Simulation summary

compound & symmetry & case & method & remark & result & lab value \\
\hline
Al$_4$P$_3$As & P-4m2, No. 115 & uniaxial strain ∥ [100]: -1.6% & revTPSS & - & volume 21 Å³ per atom & - \\
Ba2NiCu & R3m & - & r²SCAN & - & density of states within about 0.2 eV of the Fermi level 0.976 states/eV per atom; mean Fermi velocity 2.858 10⁵ m/s; Drude plasma energy (mean over directions) 3.220 eV; Drude plasma energy (in the basal plane) 3.274 eV; Drude plasma energy (along c) 3.109 eV; resistivity times mean free path, ρλ (mean over directions) 16.99 10⁻¹⁶ Ω m² & - \\
InAl$_4$N$_5$ & R-3m, No. 166 & 12 GPa & GGA-PBEsol & - & lowest optical phonon at the zone centre (negative if imaginary) 128.6 cm⁻¹; mean lattice thermal conductivity at 300 K 28.87 W/(m K); lattice thermal conductivity across the c axis at 300 K 34.64 W/(m K); lattice thermal conductivity along the c axis at 300 K 17.34 W/(m K); mean lattice thermal conductivity at 300 K with a single isotope of each element 28.92 W/(m K) & - \\
MnPd$_2$Pb & Fm-3m, No. 225 & - & r²SCAN & without LO-TO splitting & top optical phonon 153 cm⁻¹ & - \\
HfTi$_3$C$_2$N$_2$ & I4/mmm, No. 139 & - & GGA-PBEsol & - & elastic constant C33 617.5 GPa; elastic constant C44 187.9 GPa; Poisson's ratio (Hill average) 0.204; longitudinal speed of sound in a polycrystal 8.454 km/s; transverse speed of sound in a polycrystal 5.155 km/s; elastic Debye temperature 781.2 K & - \\
FeTe & Fm-3m, No. 225 & - & r²SCAN & not the ground state; doubtful: the run may have ended in a false, metastable or unconverged electronic or spin state & density of states within about 0.2 eV of the Fermi level 2.315 states/eV per atom; mean Fermi velocity 1.698 10⁵ m/s; spin polarisation near the Fermi level -80.08 % & - \\
AgAl$_4$ & I4/m, No. 87 & - & SevenNet-0 (machine-learned potential) & - & energy of formation 0.0 eV per atom & - \\
delta-Al$_3$Ni$_2$ & - & sheared by +0.75% between the [0001] and [11-20] axes & vdW-DF2 & - & density of states within about 0.2 eV of the Fermi level 0.272 states/eV per atom; energy relative to the unstrained cell 0.191 meV/atom; shear stress 0.560 GPa & - \\
CaSnP$_2$O$_8$ & C2/m, No. 12 & - & PBEsol+D3(BJ) & - & calculated band gap 3.7 eV & - \\
Cu2SiS3 & Cmc21 & -3% biaxial strain in the (001) plane & HSE & - & longest distance from Si to its first shell of neighbours 2.244 Å; strain normal to the (001) plane 1.824 % & - \\
KAgF$_6$ & R-3m, No. 166 & 3 GPa & GGA-PBEsol & - & lowest optical phonon at the zone centre (negative if imaginary) -66.36 cm⁻¹; mean electronic relative permittivity 3.437; long-wavelength refractive index (mean over directions) 1.854 & - \\
Hf$_2$SnS$_4$TeSe & Cm, No. 8 & sheared by +3.38% between the [100] and [010] axes & rVV10 & without LO-TO splitting & top optical phonon 304 cm⁻¹ & - \\
BaZn & Pm-3m, No. 221 & - & r²SCAN & - & resistivity at 300 K 27 μΩ cm & - \\
TiOsCoGa & F-43m, No. 216 & - & SevenNet-0 (machine-learned potential) & - & shear modulus (Hill average) 42.93 GPa; Young's modulus (Hill average) 120.4 GPa; elastic constant C11 232.4 GPa; elastic constant C12 190.5 GPa; elastic constant C44 69.08 GPa; Poisson's ratio (Hill average) 0.402 & - \\
Hf2Zr3TiN6 & P-62m & - & HSEsol & - & volume 11 Å³ per atom & - \\
MnRh2Al & Fm-3m & - & DFT-LDA & - & density of states within about 0.2 eV of the Fermi level 0.553 states/eV per atom; mean Fermi velocity 1.947 10⁵ m/s; spin polarisation near the Fermi level 90.89 %; largest spin moment on one atom 3.275 μB & - \\
CuAu-ordered CuInS2 & P-4m2 & +3% biaxial strain in the (110) plane, other dimensions held & DFT-LDA & - & energy relative to the unstrained cell 18.56 meV/atom; mean in-plane stress, positive in tension 4.563 GPa & - \\
vacancy-ordered double perovskite Cs$_2$SnBr$_6$ & - & - & PBEsol+D3(BJ)-ATM & - & volume 32 Å³ per atom & - \\
cubic GaN & - & - & HSE06+BSE & - & refractive index at 589 nm with excitons 2.436 & refractive index 2.5 (zincblende, at 413 nm) \\
LaInCu$_2$O$_4$ & P2/m, No. 10 & - & HSE & - & calculated band gap 2.7 eV & - \\
Mo2GaC & R3m & - & PBEsol+DMFT & - & largest lasting moment of a d shell in the paramagnet 0.089 μB; largest instantaneous moment of a d shell 1.749 μB; mass enhancement of the quasiparticles 1.101 & - \\
ZrZnCu & P-6m2, No. 187 & - & r2SCAN+rVV10 & - & volume 16 Å³ per atom & - \\
MgCdZnSe$_3$ & P3m1, No. 156 & - & GGA-PBEsol & doubtful & static permittivity 10 & - \\
ZnCd$_3$SSe$_2$Te & Cm, No. 8 & uniaxial strain ∥ [010]: +1% & r²SCAN & - & energy relative to the unstrained cell 0.422 meV/atom; uniaxial stress, positive in tension 0.484 GPa & - \\
Cu$_2$VTeS$_3$ & Cm, No. 8 & - & HSE06+D3(BJ) & - & density of states within about 0.2 eV of the Fermi level 0.336 states/eV per atom & - \\
In$_2$Al$_2$PBi$_3$ & P3m1, No. 156 & - & r²SCAN & - & lowest optical phonon at the zone centre (negative if imaginary) 22.75 cm⁻¹ & - \\
RbI$_2$ & I4/mmm, No. 139 & - & HSE & - & calculated band gap 2.7 eV & - \\
ZrSb$_2$ & I4/mcm, No. 140 & - & vdW-DF-C09 & - & density of states within about 0.2 eV of the Fermi level 0.194 states/eV per atom & - \\
Ti$_2$WC$_2$Si & P-6m2, No. 187 & - & r²SCAN & - & density 7.716 g/cm³; mean distance to the nearest neighbour 2.205 Å; lattice constant a 3.083 Å; lattice constant c 17.34 Å; mean distance from the W site to its 3 nearest neighbours 2.125 Å & - \\
Cu2Bi2O2SSe & P4mm & +2.4% uniaxial strain along [001], other dimensions held & MACE-MPA-0+D3(BJ) (machine-learned potential) & - & lowest optical phonon at the zone centre (negative if imaginary) 48.48 cm⁻¹ & - \\
Mg$_2$Cd$_4$SeTe$_5$ & P3m1, No. 156 & - & r²SCAN & - & hole mass (harmonic mean over directions) 0.315 m_e & - \\
B$_2$NP & Pmn2$_1$, No. 31 & 9 GPa & PET-OMat-S (machine-learned potential) & - & volume 8 Å³ per atom & - \\